Bi₂CoTe₄ [No. 166] was studied in rev-vdW-DF2, where its computed band-gap energy equals 0.0 eV.

Within vdW-DF-cx, As₂Bi₂GeI₂ [No. 166] (remark: doubtful: the gap is so narrow that the bands may be inverted) is found to have a m_h* (harmonic average over directions) of 0.042 mₑ.